| Crystal | Space group | Case | Method | Result |
|---|---|---|---|---|
| TiZn2Si | P4/mmm, #123 | - | AM05 | D(E) averaged from about 0.2 eV below to about 0.2 eV above EF 0.298 states/eV per atom; average vF 6.212 10⁵ m/s |
| IrAg2CuAl4 | P3m1, #156 | -0.8% [11-20] uniaxial strain | OFR2 | D(E) averaged from about 0.2 eV below to about 0.2 eV above EF 0.232 states/eV per atom |
| SiSe2F5 | C2/m, #12 | +0.75% shear, axes [100] and [010] | HSE06+D3(BJ) | D(E) averaged from about 0.2 eV below to about 0.2 eV above EF 0.083 states/eV per atom; strain energy 0.072 meV per atom; shear stress τ 0.230 GPa |
| MgZrZn2 | P4/mmm, #123 | - | r²SCAN | D(E) averaged from about 0.2 eV below to about 0.2 eV above EF 0.480 states/eV per atom; average vF 5.474 10⁵ m/s; polarization-averaged intraband plasma energy 5.011 eV; ħω_p,ab 5.147 eV; intraband plasma frequency ωp (E ∥ c) 4.729 eV; product of resistivity and electron mean free path, averaged over directions 12.15 10⁻¹⁶ Ω m² |
| SnCd4Se2Te3 | Cm, #8 | at the lattice parameters of SnGe4Se2Te3 | r²SCAN | D(E) averaged from about 0.2 eV below to about 0.2 eV above EF 0.131 states/eV per atom |
| VZrCN | P4/nmm, #129 | - | BEEF-vdW | D(E) averaged from about 0.2 eV below to about 0.2 eV above EF 0.482 states/eV per atom |
| La2Pd2SnAs | P-6m2 | - | vdW-DF3-opt2 | D(E) averaged from about 0.2 eV below to about 0.2 eV above EF 0.498 states/eV per atom |
| TaAl | Cmcm, #63 | - | GGA-PBEsol | D(E) averaged from about 0.2 eV below to about 0.2 eV above EF 0.471 states/eV per atom; polarization-averaged intraband plasma energy 4.739 eV; product of resistivity and electron mean free path, averaged over directions 12.87 10⁻¹⁶ Ω m² |
| Ga4N3As | P3m1, #156 | - | r2SCAN+D4 | D(E) averaged from about 0.2 eV below to about 0.2 eV above EF 0.095 states/eV per atom |
| BaPdInZn2 | I4mm, #107 | at the lattice parameters of BaPdInSn2 | HSE | D(E) averaged from about 0.2 eV below to about 0.2 eV above EF 0.614 states/eV per atom |
| LaNiO3 | Imma | +0.75% shear strain between [010] and [001] | GGA-PBEsol | D(E) averaged from about 0.2 eV below to about 0.2 eV above EF 0.367 states/eV per atom; strain energy 0.149 meV per atom; shear stress τ 0.580 GPa |
| BaSrPdGa | R3m | at 2 GPa | r2SCAN+rVV10 | D(E) averaged from about 0.2 eV below to about 0.2 eV above EF 1.028 states/eV per atom; average vF 3.113 10⁵ m/s |